## RuSn (Pm-3m)
r2SCAN results
ρ_calc: 11.05 g/cm³
energy relative to competing phases: 63 meV atom⁻¹
atomisation energy per atom: 4.84 eV per atom
N(EF): 0.17 per eV per atom

## Ba2BiIrO6 (R-3)
r2SCAN+rVV10 results
ρ_calc: 8.48 g/cm³
energy relative to competing phases: 8 meV atom⁻¹
atomisation energy per atom: 5.14 eV per atom

## K2Ag2Zn15 (R-3m)
r2SCAN results
ρ_calc: 6.56 g/cm³
energy relative to competing phases: 80 meV atom⁻¹
atomisation energy per atom: 1.57 eV per atom
N(EF): 0.28 per eV per atom

## perovskite ErVO3
r2SCAN results
ρ_calc: 8.05 g/cm³
energy relative to competing phases: -35 meV atom⁻¹

## Ca2PdAl3 (Cm)
r2SCAN results
ρ_calc: 3.41 g/cm³
energy relative to competing phases: 71 meV atom⁻¹
atomisation energy per atom: 3.70 eV per atom
N(EF): 0.34 per eV per atom

## AgPt5S8 (F-43m)
r2SCAN results
ρ_calc: 8.56 g/cm³
atomisation energy per atom: 4.28 eV per atom
N(EF): 0.432 per eV per atom

## ScTi5N6 (C2/m)
r2SCAN+rVV10 results
ρ_calc: 5.26 g/cm³
energy relative to competing phases: 9 meV atom⁻¹
atomisation energy per atom: 6.85 eV per atom
N(EF): 0.36 per eV per atom

## Sb3Te2S2 (C2/m)
r2SCAN+rVV10 results
ρ_calc: 5.52 g/cm³
energy relative to competing phases: 119 meV atom⁻¹
atomisation energy per atom: 2.89 eV per atom
N(EF): 0.24 per eV per atom

## Al2Te3 (Cc)
r2SCAN results
ρ_calc: 4.45 g/cm³
energy relative to competing phases: 11 meV atom⁻¹
atomisation energy per atom: 3.35 eV per atom
expt.: Al2Te3 (defect wurtzite): density 4.5 g/cm³; Al2Te3 (phase not stated): cohesive energy 3.36 eV per atom (heats of formation)

## CuZn3InS5 (P1)
r2SCAN+rVV10 results
ρ_calc: 4.45 g/cm³
energy relative to competing phases: 11 meV atom⁻¹
atomisation energy per atom: 3.55 eV per atom

## Sr2NiRh (R3m)
r2SCAN results
ρ_calc: 4.55 g/cm³
energy relative to competing phases: -34 meV atom⁻¹
atomisation energy per atom: 3.61 eV per atom
N(EF): 1.09 per eV per atom

## chalcopyrite AgAlS2
r2SCAN results
ρ_calc: 3.90 g/cm³
energy relative to competing phases: -80 meV atom⁻¹
atomisation energy per atom: 4.00 eV per atom
expt.: density 3.94 g/cm³ (chalcopyrite)

## NbPd6Cd (P4/mmm)
r2SCAN results
ρ_calc: 11.25 g/cm³
energy relative to competing phases: -54 meV atom⁻¹
atomisation energy per atom: 4.45 eV per atom
N(EF): 0.26 per eV per atom

## V2P3O10 (P21/m)
r2SCAN+rVV10 results
ρ_calc: 3.42 g/cm³
energy relative to competing phases: 24 meV atom⁻¹
atomisation energy per atom: 5.75 eV per atom

## Li7Ba2NiN4 (Imm2)
r2SCAN results
ρ_calc: 3.60 g/cm³
energy relative to competing phases: 14 meV atom⁻¹
atomisation energy per atom: 3.27 eV per atom
N(EF): 0.06 per eV per atom

## MgCd2Se3 (Imm2)
r2SCAN+rVV10 results
ρ_calc: 4.88 g/cm³
energy relative to competing phases: 9 meV atom⁻¹
atomisation energy per atom: 3.06 eV per atom

## Dy5Si2BO13 (Pm)
r2SCAN results
ρ_calc: 7.33 g/cm³
energy relative to competing phases: 17 meV atom⁻¹

## Cu3Cl4 (I-42m)
r2SCAN results
ρ_calc: 3.74 g/cm³
energy relative to competing phases: -39 meV atom⁻¹
atomisation energy per atom: 3.10 eV per atom
N(EF): 0.82 per eV per atom

## Cd15IrO8Te8 (P1)
r2SCAN results
ρ_calc: 6.84 g/cm³
energy relative to competing phases: 204 meV atom⁻¹
atomisation energy per atom: 2.69 eV per atom

## Mg17Al11Si (Cm)
r2SCAN results
ρ_calc: 2.16 g/cm³
energy relative to competing phases: 28 meV atom⁻¹
atomisation energy per atom: 2.54 eV per atom
N(EF): 0.32 per eV per atom

## Nb4ZnC3 (P63/mmc)
r2SCAN results
ρ_calc: 7.63 g/cm³
atomisation energy per atom: 6.83 eV per atom
N(EF): 0.158 per eV per atom

## Ti2IrZn (Fm-3m), no spin
r2SCAN results
ρ_calc: 9.74 g/cm³
atomisation energy per atom: 5.05 eV per atom
N(EF): 0.918 per eV per atom

## Bi5Ir2O12 (C2/m)
r2SCAN results
ρ_calc: 9.79 g/cm³
atomisation energy per atom: 4.27 eV per atom
N(EF): 0.23 per eV per atom

## TiPt2Cu (I4/mmm)
r2SCAN+rVV10 results
ρ_calc: 14.79 g/cm³
energy relative to competing phases: -82 meV atom⁻¹
atomisation energy per atom: 6.14 eV per atom
N(EF): 0.42 per eV per atom

## CaAl2Si2 (P-3m1)
r2SCAN results
ρ_calc: 2.37 g/cm³
energy relative to competing phases: -71 meV atom⁻¹
N(EF): 0.09 per eV per atom

## ScTe3 (P21/m)
r2SCAN+rVV10 results
ρ_calc: 5.94 g/cm³
energy relative to competing phases: 99 meV atom⁻¹
atomisation energy per atom: 3.73 eV per atom
N(EF): 0.29 per eV per atom

## YAlSe3 (Pm)
r2SCAN+rVV10 results
ρ_calc: 4.22 g/cm³
energy relative to competing phases: 25 meV atom⁻¹
atomisation energy per atom: 4.81 eV per atom

## In2GeSe (R-3m)
r2SCAN+rVV10 results
ρ_calc: 5.55 g/cm³
energy relative to competing phases: 154 meV atom⁻¹
atomisation energy per atom: 3.19 eV per atom
N(EF): 0.26 per eV per atom

## Rh7In (Fm-3m)
r2SCAN results
ρ_calc: 12.08 g/cm³
energy relative to competing phases: 30 meV atom⁻¹
atomisation energy per atom: 5.16 eV per atom
N(EF): 0.92 per eV per atom

## Cu9SbAs2S12 (I-42m)
r2SCAN results
ρ_calc: 4.59 g/cm³
energy relative to competing phases: 22 meV atom⁻¹
atomisation energy per atom: 3.56 eV per atom

## Ba3V2O7 (I4/mmm)
r2SCAN+U results
ρ_calc: 6.17 g/cm³
energy relative to competing phases: 52 meV atom⁻¹

## Cs3Hg4 (Immm)
r2SCAN+rVV10 results
ρ_calc: 6.54 g/cm³
energy relative to competing phases: 14 meV atom⁻¹
atomisation energy per atom: 1.00 eV per atom
N(EF): 0.72 per eV per atom